DFT results

[r2SCAN] Ca2Cu5Al5 (space group Pmmm): interband contribution to ε2 at 0.5 eV = 96, interband contribution to ε2 at 0.75 eV = 42, interband contribution to ε2 at 1 eV = 18, interband contribution to ε2 at 1.25 eV = 11, interband contribution to ε2 at 1.5 eV = 14, interband contribution to ε2 at 2 eV = 19
[r2SCAN] NbIrIn (space group P-62m): color coordinate L* = 81, color coordinate a* = -2, CIE b* = 3, CIELAB chroma = 4
[r2SCAN] Mg3Pd5Ag (space group P63/mcm): DOS(EF) = 0.33 per eV per atom
[r2SCAN] Zr2ZnSi (space group Amm2): color coordinate L* = 73, color coordinate a* = 2, CIE b* = 3, CIELAB chroma = 4
[r2SCAN] Sr2Cu3AuAs4 (space group P-4m2): reflectance at 450 nm = 38 %, reflectance at 550 nm = 37 %, reflectance at 633 nm = 34 %, reflectance at 650 nm = 35 %
[r2SCAN] Y3PtSi3 (space group C2/m): Bader partial charge averaged over Y sites = 1.60 e, Bader partial charge averaged over Pt sites = -1.75 e, Bader partial charge averaged over Si sites = -1.02 e
[r2SCAN] TlCuScS3 (space group P2_1/m): interband contribution to ε2 at 0.5 eV = 16, interband contribution to ε2 at 0.75 eV = 5.6, interband contribution to ε2 at 1 eV = 3.4, interband contribution to ε2 at 1.25 eV = 2.1, interband contribution to ε2 at 1.5 eV = 1.2, interband contribution to ε2 at 2 eV = 2.0
[r2SCAN+U] Li2Cr2PaO7 (space group Cm): number of electrons in occupied 3d states per Cr atom = 4.0, mean energy of the filled chromium 3d states measured from the valence band edge = -3.27 eV, number of electrons in occupied 6d states per Pa atom = 1.6, mean energy of the filled protactinium 6d states measured from the valence band edge = -4.45 eV, number of electrons in occupied 5f states per Pa atom = 1.5, mean energy of the filled protactinium 5f states measured from the valence band edge = -3.01 eV
[r2SCAN] TaCoRh2 (space group P4/mmm): number of electrons in occupied 5d states per Ta atom = 3.8, EF-referenced center of mass of the occupied Ta 5d partial DOS = -3.32 eV, number of electrons in occupied 3d states per Co atom = 7.7, EF-referenced center of mass of the occupied Co 3d partial DOS = -2.23 eV, number of electrons in occupied 4d states per Rh atom = 8.3, EF-referenced center of mass of the occupied Rh 4d partial DOS = -3.05 eV
[r2SCAN+rVV10 shifted to the HSE06 gap] Na2RaCl4 (space group Cmcm): direct absorption onset at α = 1 μm⁻¹ = 6.37 eV, calculated absorption threshold measured from the band-gap energy = 0.04 eV, direct absorption onset at α = 10 μm⁻¹ = 6.97 eV, coefficient of direct absorption for 589 nm light = 0.00 per μm, ideal PCE at 0.5 μm absorber thickness (direct transitions only) = 0.0 %
[r2SCAN] Ta4AlC2 (space group Cmcm): G-modulus = 121 GPa, Young's modulus = 311 GPa, Poisson ratio (ν) = 0.28, mass per unit volume = 13.3 g/cm^3, K = 239 GPa, universal anisotropy = 0.65
[r2SCAN+rVV10] Li2CaNpBr8 (space group P-1): valence-band hole effective mass at an angle of 16° to a = 9.4 mₑ, effective mass of holes at 14° to the ac-plane normal = 13 mₑ, hole band mass in a direction inclined at 12° to [001] = 16 mₑ
[r2SCAN] Sc4Nb2Si3C3 (space group C2/c): Bader volume averaged over Sc sites = 10.5 Å3, Bader volume averaged over Nb sites = 13.2 Å3, Bader volume averaged over Si sites = 24.1 Å3, Bader volume averaged over C sites = 14.7 Å3
[r2SCAN] Y2AuIn (space group P4/mmm): color coordinate L* = 77, color coordinate a* = 0.00, CIE b* = 2, CIELAB chroma = 2
[r2SCAN+rVV10] K2U2HfSe6 (space group C2/m): uranium 6d density of states at the Fermi energy per eV per uranium atom = 0.019, uranium 5f density of states at the Fermi energy per eV per uranium atom = 0.19, hafnium 5d density of states at the Fermi energy per eV per hafnium atom = 0.022, selenium 4p density of states at the Fermi energy per eV per selenium atom = 0.010
[r2SCAN] V3PdPt4 (space group Pmmm): net magnetization = 0.0 μB/atom